Simulation summary

Compound  Symmetry  Functional  Density of states within about 0.4 eV of the Fermi level [states/eV per atom]
rhombohedral ZrTaC$_{2}$  #166  PW91  0.282